r²SCAN on HSE06 geometries run on 4H-SiC (P63mc), Ga on Si's site next to Ti on Si's site, 4H polytype, charge 0, spin 1/2, on the hexagonal site of Si and the quasi-cubic site of Si, about Cs symmetry, nucleus: C with 3 Si at 1.85 to 1.88 Å and 1 Ga at 2.02 Å, with the most spin, mean of 2 alike (remark: probably depends on the cell's size; in a test radical the isotropic part was over 25% off the all-electron value) finished: ¹³C Fermi contact term a = 18.7 MHz, b(¹³C) (where A∥ = a + 2b) = 13.5 MHz